Within HSE06, interstitial H near the amorphous SiO2/β-Ga2O3(-201) interface (5.2 Å into the β-Ga2O3 from interface 2, bonded to 1 O at charge +1, bonded to 2 Ga at charge -1) (remark: one site in one model; the H stays a proton, with its electrons on the stack's own atoms; this method missed its lab check) is found to have an isotropic HFCC (69Ga) of the atom with the largest spin population, charge state 0 of 2227.4 MHz.
Within HSE06, Ga on As's site near the interface of pseudomorphic Al0.25Ga0.75As on GaAs(001) (0.9 Å into the GaAs from interface 1, at a site bonded to 4 Ga) (remark: one site in one model; this method missed its lab check) is found to have an isotropic HFCC (69Ga) of the atom with the largest spin population, charge state +1 of -95.8 MHz.